DFT results

crystal  case  method  remark  result
the gas-phase reaction NbF5(PMe3) → NbF5 + PMe3  -  a collision-limit estimate on ωB97M(2)//PBE0-D3(BJ)  not checked against measurements  log10 k_∞ (s⁻¹), upper bound, 200 °C 5.0; log10 k_∞ (s⁻¹), upper bound, 300 °C 7.1; log10 k_∞ (s⁻¹), upper bound, 400 °C 8.6
the gas-phase reaction HfCl3(NEtMe) → HfCl2(NEtMe) + Cl  -  a collision-limit estimate on ωB97M(2)//PBE0-D3(BJ)  not checked against measurements  log10 k_∞ (s⁻¹), upper bound, 200 °C -39.9; log10 k_∞ (s⁻¹), upper bound, 300 °C -30.0; log10 k_∞ (s⁻¹), upper bound, 400 °C -23.0
the gas-phase reaction MoO2Cl2 → MoO2Cl + Cl  -  a collision-limit estimate on ωB97M(2)//PBE0-D3(BJ)  not checked against measurements  log10 k_∞ (s⁻¹), upper bound, 200 °C -28.1; log10 k_∞ (s⁻¹), upper bound, 300 °C -20.1; log10 k_∞ (s⁻¹), upper bound, 400 °C -14.6
gas-phase reaction HfMe → Hf + Me  -  a collision-limit estimate on PBE0-D3(BJ)  not checked against measurements; spin-orbit coupling is treated only roughly  log10 k_∞ (s⁻¹), upper bound, 200 °C -13.5; log10 k_∞ (s⁻¹), upper bound, 300 °C -8.5; log10 k_∞ (s⁻¹), upper bound, 400 °C -4.9
gas-phase reaction MoF6 → MoF5 + F  -  a collision-limit estimate on ωB97M(2)//PBE0-D3(BJ)  not checked against measurements  log10 k_∞ (s⁻¹), upper bound, 200 °C -21.4; log10 k_∞ (s⁻¹), upper bound, 300 °C -14.5; log10 k_∞ (s⁻¹), upper bound, 400 °C -9.5
gas-phase reaction TaCl3(OH)2 → TaCl3(OH) + OH  -  a collision-limit estimate on r2SCAN-D4//PBE0-D3(BJ)  not checked against measurements  log10 k_∞ (s⁻¹), upper bound, 200 °C -29.7; log10 k_∞ (s⁻¹), upper bound, 300 °C -21.3; log10 k_∞ (s⁻¹), upper bound, 400 °C -15.4
the gas-phase reaction Ta(NEt)I3 → Ta(NEt)I2 + I  -  a collision-limit estimate on PBE0-D3(BJ)  not checked against measurements  log10 k_∞ (s⁻¹), upper bound, 200 °C -18.9; log10 k_∞ (s⁻¹), upper bound, 300 °C -12.5; log10 k_∞ (s⁻¹), upper bound, 400 °C -8.0
gas-phase reaction SeMe(hmds) → SeMe + hmds  hmds: bis(trimethylsilyl)amido  a collision-limit estimate on PBE0-D3(BJ)  not checked against measurements  log10 k_∞ (s⁻¹), upper bound, 200 °C -8.0; log10 k_∞ (s⁻¹), upper bound, 300 °C -3.1; log10 k_∞ (s⁻¹), upper bound, 400 °C 0.2
gas-phase reaction MoEtCl5 → MoCl5 + Et  -  a collision-limit estimate on r2SCAN-D4//PBE0-D3(BJ)  not checked against measurements; at the collision or kT/h limit  log10 k_∞ (s⁻¹), upper bound, 200 °C 13.0
the gas-phase reaction B(SiCl3)Cl2 → BCl2 + SiCl3  -  a collision-limit estimate on CCSD(T)//PBE0-D3(BJ)  not checked against measurements  log10 k_∞ (s⁻¹), upper bound, 200 °C -21.7; log10 k_∞ (s⁻¹), upper bound, 300 °C -14.6; log10 k_∞ (s⁻¹), upper bound, 400 °C -9.7
the gas-phase reaction ScCl3(AsH3) → ScCl3 + AsH3  -  a collision-limit estimate on PBE0-D3(BJ)  not checked against measurements  log10 k_∞ (s⁻¹), upper bound, 200 °C 8.3; log10 k_∞ (s⁻¹), upper bound, 300 °C 9.8; log10 k_∞ (s⁻¹), upper bound, 400 °C 10.9
the gas-phase reaction Zr(OtBu)4 → Zr(OtBu)3 + OtBu  -  a collision-limit estimate on ωB97M(2)//PBE0-D3(BJ)  not checked against measurements  log10 k_∞ (s⁻¹), upper bound, 200 °C -34.0; log10 k_∞ (s⁻¹), upper bound, 300 °C -24.6; log10 k_∞ (s⁻¹), upper bound, 400 °C -17.9
gas-phase reaction Cr(CO)5(thf) → Cr(CO)4(thf) + CO  thf: tetrahydrofuran  a collision-limit estimate on CCSD(T)//PBE0-D3(BJ)  not checked against measurements; the program warned about an electronic state  log10 k_∞ (s⁻¹), upper bound, 200 °C 3.8; log10 k_∞ (s⁻¹), upper bound, 300 °C 6.3; log10 k_∞ (s⁻¹), upper bound, 400 °C 8.0
gas-phase reaction BMe2(OMe) → BMe(OMe) + Me  -  a collision-limit estimate on ωB97M(2)//PBE0-D3(BJ)  not checked against measurements  log10 k_∞ (s⁻¹), upper bound, 200 °C -29.2; log10 k_∞ (s⁻¹), upper bound, 300 °C -20.9; log10 k_∞ (s⁻¹), upper bound, 400 °C -15.0
the gas-phase reaction [LaCl3]2 → 2 LaCl3  -  a collision-limit estimate on CCSD(T)//PBE0-D3(BJ)  not checked against measurements  log10 k_∞ (s⁻¹), upper bound, 200 °C -3.6; log10 k_∞ (s⁻¹), upper bound, 300 °C 0.4; log10 k_∞ (s⁻¹), upper bound, 400 °C 3.2
gas-phase reaction AsMe2(OMe) → AsMe2 + OMe  -  a collision-limit estimate on ωB97M-V//PBE0-D3(BJ)  not checked against measurements  log10 k_∞ (s⁻¹), upper bound, 200 °C -13.9; log10 k_∞ (s⁻¹), upper bound, 300 °C -8.3; log10 k_∞ (s⁻¹), upper bound, 400 °C -4.3
gas-phase reaction V(NiPr2)4 → V(NiPr2)3 + NiPr2  -  a collision-limit estimate on ωB97M(2)//PBE0-D3(BJ)  not checked against measurements  log10 k_∞ (s⁻¹), upper bound, 200 °C -3.7; log10 k_∞ (s⁻¹), upper bound, 300 °C 0.7; log10 k_∞ (s⁻¹), upper bound, 400 °C 3.8
the gas-phase reaction GaCl2(NH2) → GaCl2 + NH2  -  a collision-limit estimate on CCSD(T)//PBE0-D3(BJ)  not checked against measurements  log10 k_∞ (s⁻¹), upper bound, 200 °C -22.5; log10 k_∞ (s⁻¹), upper bound, 300 °C -15.4; log10 k_∞ (s⁻¹), upper bound, 400 °C -10.5
gas-phase reaction CuCl2 → CuCl + Cl  -  a collision-limit estimate on PBE0-D3(BJ)  not checked against measurements  log10 k_∞ (s⁻¹), upper bound, 200 °C -13.3; log10 k_∞ (s⁻¹), upper bound, 300 °C -8.1; log10 k_∞ (s⁻¹), upper bound, 400 °C -4.5
the gas-phase reaction AsCl2I → AsCl2 + I  -  a collision-limit estimate on ωB97M(2)//PBE0-D3(BJ)  not checked against measurements  log10 k_∞ (s⁻¹), upper bound, 200 °C -4.4; log10 k_∞ (s⁻¹), upper bound, 300 °C -0.8; log10 k_∞ (s⁻¹), upper bound, 400 °C 1.7
gas-phase reaction TiCl(NH2)3 → TiCl(NH2)2 + NH2  -  a collision-limit estimate on PBE0-D3(BJ)  not checked against measurements  log10 k_∞ (s⁻¹), upper bound, 200 °C -18.5; log10 k_∞ (s⁻¹), upper bound, 300 °C -12.1; log10 k_∞ (s⁻¹), upper bound, 400 °C -7.5
gas-phase reaction LuH3 → LuH2 + H  -  a collision-limit estimate on r2SCAN-D4//PBE0-D3(BJ)  not checked against measurements  log10 k_∞ (s⁻¹), upper bound, 200 °C -16.0; log10 k_∞ (s⁻¹), upper bound, 300 °C -10.4; log10 k_∞ (s⁻¹), upper bound, 400 °C -6.4
gas-phase reaction AlH3(PH3) → AlH3 + PH3  -  a collision-limit estimate on ωB97M-V//PBE0-D3(BJ)  not checked against measurements  log10 k_∞ (s⁻¹), upper bound, 200 °C 10.3; log10 k_∞ (s⁻¹), upper bound, 300 °C 11.3; log10 k_∞ (s⁻¹), upper bound, 400 °C 12.0
gas-phase reaction BiH2(SiMe3) → BiH2 + SiMe3  -  a collision-limit estimate on PBE0-D3(BJ)  not checked against measurements  log10 k_∞ (s⁻¹), upper bound, 200 °C -7.0; log10 k_∞ (s⁻¹), upper bound, 300 °C -2.7; log10 k_∞ (s⁻¹), upper bound, 400 °C 0.3